Computed values

SnPt2S3Se3 (#8) by r2SCAN-L → hole effective mass mh* harmonically averaged over directions 0.379 m₀
CsMnF6 (#166) by LDA+U → magnetization M 0.25 μB per atom
Y4GeSe3 (P2/c) by SevenNet-0 (machine-learned potential) → formation enthalpy -1.65 eV atom⁻¹
C10H6As4Se4 (#69) by r2SCAN+D3(BJ) → formation enthalpy 0.32 eV atom⁻¹
hexagonal uranous-uranic oxide, started as P-62m by hybrid DFT (HSE06) → magnetization M 0.18 μB per atom
Rb2ScRuO6 (#225), on the lattice of K2ScRuO6 by DFT (r2SCAN) → calculated band gap 0.00 eV
t-hafnium(IV) oxide, +1.6% uniaxial strain along [110] by HSE12 → calculated band gap 6.75 eV; vs measured: HfO2 (phase not stated): band gap 5.6 eV (approximate, gate dielectric)
Cd4SeSPo2 (#39) by DFT (LDA) (remark: doubtful: it includes the strain energy of another functional's geometry) → formation enthalpy -0.36 eV atom⁻¹
MgRh4Al3 (Cmmm) by PET-OMAD-S (machine-learned potential) → atomic volume 13.4 Å3/atom
Ti3PtS8 (#166), +1.5% biaxial strain in the (0001) plane by r2SCAN+D3(BJ) → E_strained − E_unstrained 3.756 meV per atom, mean in-plane stress σ∥ (positive = tensile) 2.217 GPa
Pt2Al3 (P-3m1), -1.2% uniaxial strain along [0001] by PET-OMat-S (machine-learned potential) → E_strained − E_unstrained 1.660 meV per atom, applied uniaxial stress (σ > 0 for tension) -2.767 GPa
Pt2CuGa (#123) by DFT (r2SCAN) → formation enthalpy -0.52 eV atom⁻¹
ordered AlP0.5As0.5 (#31), -2.4% uniaxial strain along [010] by DFT-PBEsol → calculated minimum direct energy gap 1.382 eV
Ba2ScBiO6 (#123), P4/mmm order with 67% unlike pairs by hybrid DFT (HSE06) (remark: doubtful: it includes the strain energy of another functional's geometry) → configurational energy (Fm-3m ordering taken as zero) 34.04 meV per atom
TaB (tantalum monoboride) (#63) by hybrid DFT (HSE06) → average DOS within approximately ±0.2 eV of the Fermi level 0.182 states/eV per atom, average electron speed at the Fermi level 7.579 10⁵ m/s
Ti2CSb (#194) by rev-vdW-DF2 → average DOS within approximately ±0.2 eV of the Fermi level 0.708 states/eV per atom